{"formula": "Co3Ga2Ge2(100) surface", "sg": "Immm, no. 71", "case": "5.8 Å thick", "xc": "PBEsol", "density of states within about 0.2 eV of the Fermi level [states/eV per atom]": 0.935}